DFT results

LAK predicts that Cl substituting for Se (next to 3 Pd) in PtPd2Te4Se2 in Cm (1 in 6) (remark: doubtful: the average over energy may be far from the value at the Fermi level itself, and can even change the other way) has a density of states within about 0.4 eV of the Fermi level of 0.361 states/eV per atom.
DFT (PBEsol) gives a neutral Nb vacancy in Nb2IrCo3 in P63/mmc (36-atom cell) a density of states within about 0.4 eV of the Fermi level of 1.252 states/eV per atom, a spin polarisation near the Fermi level of -3.32 %, a net spin moment of the cell of 3.182 μB and a largest spin moment on one atom of 0.268 μB.
DFT (PBEsol) predicts that CoNiCu$_2$ in P3m1, no. 156 has an elastic constant C12 of 161.6 GPa, an elastic constant C13 of 112.4 GPa, an elastic constant C33 of 349.9 GPa, an elastic constant C44 of 62.81 GPa, a largest spin moment on one atom of 1.653 μB and a Poisson's ratio (Hill average) of 0.324.
r2SCAN meta-GGA gives the As$_{\mathrm{B}}$ defect in wurtzite boron phosphide in P6$_3$mc, no. 186 (1 in 24) a substitution energy of 4.93 eV.
rVV10 gives Fe$_2$Ga$_2$S$_5$ in P-3m1, no. 164 (remark: not the ground state) a magnetic moment of 0.80 μB per atom.
r2SCAN meta-GGA predicts that a MgSc$_2$B$_6$(10-10) slab in P6/mmm, no. 191 (9.3 Å film) has a mean distance to the nearest neighbour of 1.958 Å, a distance between the film's outermost nuclei of 7.986 Å and a shortest distance between two atoms of 1.594 Å.
HSE06 hybrid DFT gives Nb substituting for Ti (8-fold site) in Ti5Si3 in P63/mcm (1 in 30) a density of states within about 0.4 eV of the Fermi level of 0.406 states/eV per atom.
r2SCAN meta-GGA predicts that Ba3Mg3Au6Zn2Cd in C2 has a density of states within about 0.4 eV of the Fermi level of 0.451 states/eV per atom and an energy of mixing from BaMgAu2Zn and BaMgAu2Cd in the C2 structure of 4.786 meV/atom.
HSE06 hybrid DFT gives Ge substituting for Ga (site 1 of 2) in GaAl3As4 in Cm (1 in 4) (remark: doubtful: it includes the strain energy of another functional's geometry) a substitution energy of 1.73 eV.
r2SCAN meta-GGA predicts that the (010) surface of Na4TlI5 in Immm (9.9 Å film) has a surface energy of 0.10 J/m².
TM predicts that the C$_{\mathrm{N}}$ defect (next to 3 Mo and 3 Zr) in ZrMoN$_2$ in Pnma, no. 62 (1 in 16) has a density of states within about 0.4 eV of the Fermi level of 0.282 states/eV per atom.
DFT (PBEsol) gives a neutral Ca vacancy in CaSnO3 in P21/c (40-atom cell) a net spin moment of the cell of 2 μB and a largest spin moment on one atom of 0.425 μB.
r2SCAN meta-GGA predicts that a neutral Ru interstitial in ZrRuI6 in P31m (24-atom cell, from the pure elements) (remark: doubtful: it includes the strain energy of another functional's geometry) has a formation energy of 2.56 eV.
PET-OMat-S (machine-learned potential) gives Ti$_3$MoCo$_2$ in Cmmm, no. 65 a bulk modulus of 166 GPa.
r2SCAN meta-GGA gives a Mg$_4$Au$_3$Cu(11-20) slab in R-3m, no. 166 (6.8 Å film) a mean distance to the nearest neighbour of 2.716 Å, a distance between the film's outermost nuclei of 4.632 Å and a shortest distance between two atoms of 2.637 Å.
MVS predicts that ordered GaSe$_{0.75}$S$_{0.25}$ in P-6m2, no. 187 has a calculated widest gap near the Fermi level of 1.813 eV and a calculated gap between filled and empty levels of 1.813 eV.